Simulation summary

Compound; Space group; Case; Theory; Remark; Result
triclinic Y2SnTe4; P-1; P-1 ordered phase; HSE06; -; ΔE relative to the C2/m configuration 6.098 meV per atom
HfPtSe4; P1; -; rev-vdW-DF2; -; "ΔE relative to the C2/m configuration 33.26 meV per atom; reciprocal of the direction-averaged inverse hole effective mass 0.618 m0"
triclinic WSn2S4Se2; P1; P1 ordered phase; LDA; doubtful: it includes the strain energy of another functional's geometry; ΔE relative to the C2/m configuration -65.93 meV per atom
triclinic ScICl; P-1; -; TM; doubtful: it includes the strain energy of another functional's geometry; ΔE relative to the C2/m configuration 0.058 meV per atom